{"formula": "Ni2Al3", "sg": "#164", "case": "Au diffusion via vacancies, on Al's site, paired with a vacancy of Al, rich limits set by the pure elements or spontaneous vacancies, ignoring other compounds", "xc": "PBEsol on r2SCAN geometries", "remark": "the same calculation in r2SCAN missed its lab check; diffusion in real samples may be far faster", "activation energy of diffusion with equilibrium vacancies (Ni-rich) [eV]": 2.94, "activation energy of diffusion with equilibrium vacancies (Al-rich) [eV]": 3.97}
{"formula": "silicon", "case": "Te–vacancy pair (Te_{Si}–V_{Si}), charge 0, spin 1, about C3v symmetry, nucleus: Si with 4 Si at 2.35 to 2.37 Å, 2.37 Å from the atom with the most spin, mean of 6 alike", "xc": "PBEsol on HSE06 geometries", "remark": "the ground state is unsure; the isotropic part lacks core polarization", "isotropic ²⁹Si hyperfine coupling a [MHz]": -8.36, "axial ²⁹Si hyperfine coupling b (A∥ = a + 2b) [MHz]": -2.27}